crystal & system & theory & remark & r(Mo-H) [Å] & lower end of the Mo–Mo bond-length range [Å] & max. Mo-Mo bond distance [Å] & surface–adsorbate Mo–Si bond length [Å] \\
\hline
bare Mo(110) & surface Mo atom (bonded to H and 10 Mo, and to Si of the adsorbate; level with the adsorbate-free surface's top heavy atom; one of 2 alike) beside intact adsorbed SiH2(NEt2)2, coverage 0.65 per nm² & r2SCAN+rVV10 & at best metastable, as a reacted form is lower & 1.83 & 2.66 & 3.21 & 2.49 \\